Computed values

DFT-HSE06 predicts that KYIn2I5Cl (space group P1) (remark: without LO-TO splitting) has a highest zone-center phonon frequency of 247 cm⁻¹. DFT-r2SCAN gives Rh2As (space group Fm-3m) an elastic constant C44 of 56.31 GPa, a Poisson's ratio (Hill average) of 0.333, a longitudinal speed of sound in a polycrystal of 5.589 km/s, a transverse speed of sound in a polycrystal of 2.799 km/s and an elastic Debye temperature of 375.6 K. DFT-PBEsol gives Pb2CdTeO6 (space group Fm-3m) (remark: doubtful) a hole mass (harmonic mean over directions) of 1.664 m_e. HSE03 gives Ga4NP2Sb (space group P-4m2) a lowest optical phonon at the zone centre (negative if imaginary) of 57.17 cm⁻¹. PBEsol+D3(BJ) gives BeMg3TeS3 (space group R3m) a calculated band gap of 1.8 eV. DFT-r2SCAN gives La6FeRuBi2 (space group R3m) a formation energy of -0.5 eV per atom. HLE17 predicts that GaAlB2N4 (space group R3m) (biaxially strained by +1% in the (0001) plane, cell otherwise fixed) has a calculated band gap of 3.9 eV. PET-OMAD-S (machine-learned potential) predicts that RbKCsRhH6 (space group P3m1) has a bulk modulus of 11 GPa.